Calculated properties

scalar-relativistic r2SCAN predicts that an isolated neutral He–Ca atom pair (lowest electronic state found, the interaction energy over the bare nuclei's repulsion) (remark: not checked against measurements) has a screening function (2 Å apart) of 0.00253, a screening function (2.2 Å apart) of 0.00199, a screening function (2.4 Å apart) of 0.00165, a screening function (2.6 Å apart) of 0.00137, a screening function (2.8 Å apart) of 0.00113 and a screening function (3 Å apart) of 0.000903.

r2SCAN+SOC + Boltzmann transport with a constant relaxation time gives Cu2YSi2 (I4/mmm, No. 139) (r2SCAN structure) (remark: the same calculation in r2SCAN missed its lab check on Hall coefficients for a constant mean free path) an ordinary weak-field Hall coefficient at 295 K (negative if electron-like) (field along a) of 1.84 ×10⁻¹⁰ m³/C, an ordinary weak-field Hall coefficient at 295 K (negative if electron-like) (field along c) of 0.898 ×10⁻¹⁰ m³/C and an ordinary weak-field Hall coefficient at 295 K (negative if electron-like) (averaged over directions) of 1.52 ×10⁻¹⁰ m³/C.

HSE06 predicts that the Ge_N defect in β-Si3N4 (P63/m, No. 176) (on the N site with 3 Si neighbours at a mean 1.73 Å, net spin 1 μB at charge 0 and 0 μB at charge -1, in a metastable form at charge -1) (remark: one charge is never the lowest (negative U)) has a mass-weighted displacement ΔQ between the charge states (0/-1) of 0.96 amu^½ Å and a largest displacement of an atom between the charge states (0/-1) of 0.14 Å.

rev-vdW-DF2 gives the CH2NH/Mo(110) adsorption system a shortest bond from adsorbate C to surface Mo of 2.29 Å, a shortest bond from adsorbate H to surface Mo of 2.05 Å, a shortest bond from adsorbate N to surface Mo of 2.11 Å, a longest C-H bond length within the adsorbate of 1.16 Å, a C-N bond length within the adsorbate of 1.46 Å and a N-H bond length within the adsorbate of 1.02 Å.

harmonic transition-state theory on r2SCAN+rVV10//rev-vdW-DF2 gives the reaction Al(CH3CH(CH2)CH3)Cl* → AlCl* + CH3CH(CH2)CH3* on Al-terminated Al3Ta(110) (remark: the same calculation in rev-vdW-DF2 missed its lab check on barriers; no saddle, and the path may rise further) a log10 of the forward rate constant in s⁻¹ (200 °C) of 4.8, a log10 of the forward rate constant in s⁻¹ (300 °C) of 6.3, a log10 of the forward rate constant in s⁻¹ (400 °C) of 7.4 and a log10 of the backward rate constant in s⁻¹ (300 °C, per site at unit coverages) of 13.1.

r2SCAN+rVV10 predicts that an unsupported (110) nanosheet of 4 cation layers taken from the Pbcn polymorph of GeO2 (isostructural with α-PbO2) (indexed on a 4.3 × 5.3 × 4.8 Å cell, bare) (remark: not checked against measurements; the k-mesh can miss a band edge) has an electron affinity (from the bulk band edge, mean of both faces) of 5.52 eV.

TASK on r2SCAN geometries gives ZnO (P63mc) with F on 1.39% of the O sites (5.9×10²⁰ cm⁻³) (periodic array of neutral dopants, at the undoped r2SCAN lattice, no spin-orbit coupling) (remark: the same calculation in HSE06 missed its lab check) a calculated change in the band gap on doping (between the host-like band edges) of -0.045 eV.

r2SCAN predicts that an O atom (bonded to 3 Ga; 1.67 Å from the defect) at interstitial H (charge -1; as a hydroxyl; nearest metals Ga at 2.4 Å, Ga at 2.7 Å, Ga at 2.8 Å, Ga at 2.9 Å and Ga at 3.1 Å) in amorphous form of Ga2O3 (remark: not checked against measurements; a learned potential made the glass; metals trap two of the electrons, and in HSE06 such forms are almost never as stable as charge +1; without the cell's charged background, about 0.2 eV higher per unit of positive charge; with the core hole its sign may differ) has an initial-state O 1s binding-energy shift (relative to its element's mean in the defect-free film) of 0.09 eV and an initial-state O 1s binding-energy shift (relative to the same atom without the defect) of 0.22 eV.

r2SCAN+rVV10 predicts that the band of the antisymmetric Hf-O stretch of O bonded to two Hf (mixed with the skeletal bend at Hf bonded to seven O; one mode per cell) at the reacting site after the step O-H* + Hf(OMe)4 → O-Hf(OMe)3* + MeOH on HfO2(-111) (monoclinic, hydroxylated, terminal OH 2.3/nm², bridging OH 2.3/nm²) (1.3 nm² cell) (remark: not checked against measurements; the product may have lower forms) has an infrared intensity (per cell, field normal to the surface) of 77 km/mol.

rev-vdW-DF2 gives a single substitutional Ta impurity in the surface plane of Pd(111) (remark: this method missed its lab check on pure metals) a substitution energy (Ta taken from solid Ta, Pd returned to solid Pd) of -2.29 eV and a segregation energy (from the like site 4.5 Å deep, negative if this site is favored) of 0.87 eV.

r2SCAN+rVV10 gives a surface Ni atom (bonded to 4 Si, and to C of the adsorbate; 0.2 Å above the adsorbate-free surface's top heavy atom) beside intact adsorbed Mo(CO)6 on bare NiSi(010), in the setting Pnma, whose b is the shortest axis (coverage 0.89 per nm²) (remark: the thin slab distorts; the surface is metastable, as it has a lower form; at best metastable, as a reacted form is lower; a bond of the surface opens) a shortest bond length Ni-Si of 2.31 Å, a longest bond length Ni-Si of 2.38 Å and a bond length Ni-C (to the adsorbate) of 1.84 Å.

rev-vdW-DF2//r2SCAN+rVV10 predicts that the reaction MoCl5 → MoCl4* + Cl* at a full inhibitor layer of trichloro(propyl)silane (bound by Si(nPr)Cl3 → SiC3H7* + 3 Cl*; 1.3 per nm²), less one molecule per cell, on bare tungsten(110) (1.48 nm² cell) (remark: not checked against measurements; other bonds change too; the inhibitors move aside, over an unknown barrier) has a reaction energy (from the separated reactants to the adsorbed products) of -6.75 eV.

HSE06-D3(BJ)//r2SCAN+rVV10 with a ωB97M-V cluster correction gives the etch step (*Si)GeBr3 + H2O(g) → *SiH + GeBr3(OH)(g) (H2O breaking the last Ge-Si back bond) on Si(111), with one H on each top Si atom (1.15 nm² cell) (remark: r2SCAN+rVV10 missed its lab check on barriers) an activation barrier (from the adsorbed state) of 2.68 eV, a transition-state energy (relative to the separated reactants) of 2.46 eV, a reverse barrier (from the adsorbed products) of 2.20 eV and an overall barrier (largest rise from any state to a later one, desorption included) of 2.68 eV.

DD-r2SCAN gives a nearest-neighbor B_C–H_i pair in C (Fd-3m, No. 227) (in its lowest form at each charge) (remark: the pair may not be bound) a relaxation volume (charge -2, Fermi level at the valence band top) of 7.4 Å³, a relaxation volume (charge -2, Fermi level at the conduction band bottom) of 5.6 Å³, a slope of the formation energy with tensile biaxial strain in the (001) plane (charge -2, Fermi level at the valence band top, minimum over orientations) of -401 meV/%, a slope of the formation energy with tensile biaxial strain in the (001) plane (charge -2, Fermi level at the valence band top, maximum over orientations) of -355 meV/%, a slope of the formation energy with tensile strain under uniaxial stress along [110] (charge -2, Fermi level at the valence band top, minimum over orientations) of -336 meV/% and a slope of the formation energy with tensile strain under uniaxial stress along [110] (charge -2, Fermi level at the valence band top, maximum over orientations) of -57 meV/%.

PBEsol gives interstitial hydrogen in an a-HfO2 stack contacted on both sides by TaN(001) electrodes, with an O excess of 4.8 nm⁻² (1.8 Å from the electrode's outer plane at interface 1, 8.0×10¹³ per cm²) (remark: one site in one model; only its sign was checked against measurements) a shift of the electron barrier (positive if the effective work function rises) of 0.07 eV.

LC-ωPBE-D3(BJ)/SMD//B3LYP-D4 predicts that the aqueous cleavage of the Si-O bond of Si(CH=CH2)(OH)2-OSiH3 (a cluster model of a low-k film or a silane's monolayer) by water (3 further explicit waters, in pure water, associative path) (remark: this method missed its lab check; in ωB97M-V/SMD it lies below a neighboring minimum, so is no barrier from that side) has a Gibbs energy of the first transition state relative to the separated reactants (Si-O forms and 2 H transfers, 25 °C) of 91.4 kJ/mol and a Gibbs energy of the second transition state relative to the separated reactants (Si-O breaks and H transfer, 25 °C) of 91.1 kJ/mol.